Calculated properties

Calculations on ordered Sn$_{0.5}$Ge$_{0.5}$Se$_{0.125}$S$_{0.125}$Te$_{0.75}$ in Pm, no. 6 (under biaxial strain of -1% in the (001) plane) with DFT (LDA) yield a calculated VBM–CBM gap of 0.30 eV.